Relaxed structures from a DFT study of a free-standing (100) film of 3 cation layers cut from monoclinic (P21/c) ZrO2; bare

They can include metastable forms, forms that only their symmetry keeps from distorting, and reference structures, such as a clean host or a free molecule. Many lattices were held, and may come from another functional. Learned potentials proposed many of the starting structures, and made any amorphous part.

A film (12 O and 6 Zr atoms), relaxed in r2SCAN+rVV10:
18
Lattice="5.2336 0 0 0 5.2913 0 0 0 21.1" pbc="T T F"
O 4.129 2.06 6.984
O 1.512 4.705 6.984
Zr 2.871 0.785 7.811
Zr 0.255 3.43 7.811
O 1.373 1.915 8.601
O 3.99 4.56 8.601
O 3.614 1.506 9.739
O 0.997 4.151 9.739
Zr 4.726 0.021 10.55
Zr 2.109 2.667 10.55
O 0.998 1.182 11.36
O 3.615 3.828 11.36
O 3.996 0.771 12.501
O 1.379 3.416 12.501
Zr 0.262 1.9 13.291
Zr 2.878 4.546 13.291
O 1.519 0.626 14.116
O 4.135 3.271 14.115
